Computed values

Zr4RhGe [I422, tetragonal], Sn_Ge center, sublattice concentration 1/4 | r²SCAN+SOC | D(E) averaged from about 0.4 eV below to about 0.4 eV above E_F: 0.953 states/eV per atom
NbWMoSe6 [Cm, monoclinic], As_Se center (site 3 of 6), sublattice concentration 1/18 | rVV10 | D(E) averaged from about 0.4 eV below to about 0.4 eV above E_F: 0.447 states/eV per atom
Y6Rh5Cu (010) surface [Cmmm, orthorhombic], film 14.3 angstroms in thickness | HISS | D(E) averaged from about 0.2 eV below to about 0.2 eV above E_F: 0.519 states/eV per atom
BeGeN2 (100) surface [Pna21, orthorhombic], film 10.3 angstroms in thickness | HSE06 | electron affinity: 3.52 eV
Ti2Al5 (100) surface [C2/m, monoclinic], film 11.3 angstroms in thickness | EAM (force field) | surface energy per unit area: 1.27 J m-2
Cr3CoTe8 [C2/m, monoclinic], 2D slab, 1L nanosheet | HSE12s | D(E) averaged from about 0.2 eV below to about 0.2 eV above E_F: 0.398 states/eV per atom | spin polarisation in the vicinity of the Fermi level: 9.82 % | highest spin magnetic moment among all atomic sites: 3.354 μB
TiZnIn2 [P4/mmm], Cd substituting for Zn, 1 in 8 | SCAN+rVV10 | D(E) averaged from about 0.4 eV below to about 0.4 eV above E_F: 0.365 states/eV per atom
RbAu2PSe4 [I222], (100) surface, 12.8 Å film | PBEsol+D3(BJ) (remark: doubtful: it includes the strain energy of another functional's geometry) | surface energy per unit area: 0.55 J m-2
wurtzite-stannite Cu2HgSiS4, Zn_Hg center, sublattice concentration 1/4 | PBEsol+D3 | substitution energy: -0.84 eV
Fe2Si [P-3m1, trigonal], Sn_Si center, sublattice concentration 1/12 | BEEF-vdW | D(E) averaged from about 0.4 eV below to about 0.4 eV above E_F: 0.669 states/eV per atom | spin polarisation in the vicinity of the Fermi level: 25.13 % | net spin magnetisation per cell: 24.34 μB | highest spin magnetic moment among all atomic sites: 2.560 μB
Ga4NP3 (11-20) surface [P3m1, trigonal], film 5.5 angstroms in thickness | HSE06 | computed band gap: 2.02 eV
MnRuCoSn [F-43m, cubic] | r2SCAN | B_0: 168 GPa
RbKN6 [I422] | WC | electron band mass: 1.16 m₀
monoclinic wolframite-type CuWO4 (001) surface, film 7.5 angstroms in thickness | HSE06 (remark: not the ground state) | mean nearest-neighbour distance: 1.806 Å | z_max − z_min of the slab's atomic positions: 7.485 Å | min. internuclear distance: 1.702 Å
Fe3PtPdNi7 [Pmm2, orthorhombic], V_Pt^0 center, supercell size: 48 atoms, reference: pure elements | r2SCAN | defect formation energy: 2.32 eV
SrTiO3 (100) surface [P21/m, monoclinic], film 10.8 angstroms in thickness | r2SCAN | surface energy per unit area: 0.94 J m-2